formula	symmetry	system	theory	remark	result
CsRbPaF7	P2/c	-	r²SCAN+rVV10	-	net magnetization 0.00 μB/atom
TaNi2La3O9	P-3m1	-	r²SCAN+U	-	calculated band gap E_g 2.83 eV
TcLi2Cl6	R-3	-	DFT-r2SCAN	-	density ρ 2.67 g/cc; E_hull (compound itself excluded from the hull) -43 meV per atom; cohesive energy per atom 3.42 eV/atom
Ti7O10	Cm	-	r²SCAN+U	-	net magnetization 0.03 μB/atom
strontium manganate(VI)	P21/c	-	r²SCAN+U	-	density ρ 4.02 g/cc
MnFeIr4	Pmmm	-	DFT-r2SCAN	-	density ρ 17.76 g/cc; cohesive energy per atom 6.20 eV/atom; electronic DOS g(E_F) 0.972 per eV per atom
Nb2VS4	Pc	-	r²SCAN+rVV10	-	largest atom-resolved magnetic moment 2.19 Bohr magnetons; magnetic polarization J 0.00 T; energy change from FM to the most stable non-FM ordering -99 meV per magnetic atom
ScTlS2	P63/mmc	-	r²SCAN with spin-orbit coupling	-	r2SCAN spin splitting at the valence band maximum 0.000 meV; Rashba parameter at the VBM (r2SCAN) 0.00 eV Å; spin splitting at the bottom of the conduction band with the r2SCAN meta-GGA 0.000 meV; r2SCAN Rashba coefficient α_R at the CBM 0.00 eV Å; ΔE_valley (VBM, r2SCAN) 0.000 meV
SrRuF5	C2/c	-	DFT-r2SCAN	-	largest atom-resolved magnetic moment 0.63 Bohr magnetons; magnetic polarization J 0.10 T
CoVO5P	C2/c	-	r²SCAN+rVV10	-	atomic volume 10.9 Å3/atom
Ru2TiSi	Fm-3m	-	DFT-PBE	-	modulus of rigidity 131.8 GPa; Young's modulus (Y) 336 GPa
TaRbCl6	F-43m	-	r²SCAN+rVV10	-	density ρ 3.30 g/cc; cohesive energy per atom 4.00 eV/atom
WTaB6	P63/mmc	-	DFT-r2SCAN	-	atomic volume 9.4 Å3/atom
Na2AgAlP2	Ibam	-	DFT-HSE06	-	calculated band gap E_g 1.77 eV
copper cobaltite	R3m	-	DFT-r2SCAN	-	largest atom-resolved magnetic moment 2.38 Bohr magnetons; magnetic polarization J 0.00 T; magnitude of the spin polarization at the Fermi level 0.0 %; energy change from FM to the most stable non-FM ordering -26 meV per magnetic atom
MoTcBr7	Cm	-	r²SCAN+rVV10	-	E_f -0.61 eV/atom
Hg4I7Br	Pmm2	-	r²SCAN with spin-orbit coupling	-	energy gap from the r2SCAN meta-GGA with spin-orbit interaction 1.18 eV
MoI2Cl	Cmcm	-	r²SCAN+U	-	net magnetization 0.00 μB/atom
Cu3TeS3Br	R3m	-	DFT-HSE06	-	calculated band gap E_g 1.90 eV
Co2LiF5	I41/amd	-	a study of an altermagnet's splitting in HSE06 (with r²SCAN+U's k-mesh correction)	from a coarse k-mesh	average altermagnetic spin splitting (HSE06) 0.051 eV
VSbO3	R-3	-	r²SCAN+rVV10	-	calculated band gap E_g 0.57 eV
MgNiSi	Ama2	no spin	DFT-r2SCAN	-	atomic volume 13.3 Å3/atom
2H-barium cobaltite	P63/mmc	u: 12.0, double counting: following, kelvin: 600	PBEsol+DMFT at 600 K with U = 12 eV, paramagnetic	-	calculated paramagnetic-phase band gap from dynamical mean-field theory 0.0 eV; DMFT long-time local moment along one axis in the paramagnetic state, maximum over sites 1.0 Bohr magnetons; maximum root-mean-square z component of the instantaneous local moment in DMFT 1.59 Bohr magnetons
FeV2O4	Fddd	-	r²SCAN+U	-	modulus of rigidity 60 GPa; Young's modulus (Y) 163 GPa